crystal	method	remark	electronic dielectric constant	static dielectric constant ε0
amorphous Zr47Al31Hf11Y11 oxynitride with 45% N	r2SCAN+rVV10	a learned potential made the glass	5.34	21.9
a-Ti-La-Nb-O (cation ratio Ti:La:Nb = 48:32:20)	r2SCAN+rVV10	a learned potential made the glass	4.79	25.0
amorphous Sn56Si30In14 oxide	r2SCAN+rVV10	a learned potential made the glass	3.58	11.6
amorphous In88Ga6Si6 oxide	r2SCAN+rVV10	a learned potential made the glass	4.30	15.0
amorphous Zr67Al33 oxynitride with 49% N	r2SCAN+rVV10	a learned potential made the glass	5.62	23.8
amorphous Si0.65Na0.22Ba0.13O1.54	r2SCAN+rVV10	a learned potential made the glass	2.35	6.32
amorphous Ge0.46Te0.54O2	r2SCAN+rVV10	a learned potential made the glass	3.81	13.7
amorphous In0.6Ge0.26Sn0.14O1.7	r2SCAN+rVV10	a learned potential made the glass	4.13	14.6
amorphous Hf54Nb24Zr22 oxide	r2SCAN+rVV10	a learned potential made the glass	4.73	22.5
amorphous Si70Zn30 oxide	r2SCAN+rVV10	a learned potential made the glass	2.44	5.57
amorphous In0.56Zn0.44O1.28	r2SCAN+rVV10	a learned potential made the glass	4.51	14.6
amorphous Ge34Se46Te20	r2SCAN+rVV10	a learned potential made the glass	8.53	13.8
amorphous HfAlOxNy (Hf:Al = 80:20, O:N = 52:48)	r2SCAN+rVV10	a learned potential made the glass	5.54	24.0
amorphous Si65Al18Ti11Zr6 oxide	r2SCAN+rVV10	a learned potential made the glass	2.57	5.73
amorphous Zn0.8Ge0.2O1.2	r2SCAN+rVV10	a learned potential made the glass	3.85	11.2
amorphous Hf31Y29Zr26Al14 oxide	r2SCAN+rVV10	a learned potential made the glass	4.14	19.6
amorphous Si0.5B0.41Zr0.09O1.795	r2SCAN+rVV10	a learned potential made the glass	2.32	4.39
amorphous Si95Mg5 oxide	r2SCAN+rVV10	a learned potential made the glass	2.17	4.09
amorphous ZrBaOxNy (Zr:Ba = 53:47, O:N = 70:30)	r2SCAN+rVV10	a learned potential made the glass	4.62	20.3
amorphous In0.47Ga0.37Zn0.16O1.42	r2SCAN+rVV10	a learned potential made the glass	4.12	15.2
amorphous SiBOxNy (Si:B = 76:24, O:N = 38:62)	r2SCAN+rVV10	a learned potential made the glass	3.21	6.12
amorphous Ta0.69Zr0.31O2.345	r2SCAN+rVV10	a learned potential made the glass	4.43	20.4
amorphous Sn0.55In0.39W0.06O1.865	r2SCAN+rVV10	a learned potential made the glass	4.28	15.3
amorphous Hf0.58Ta0.3Si0.12O2.15	r2SCAN+rVV10	a learned potential made the glass	3.99	15.9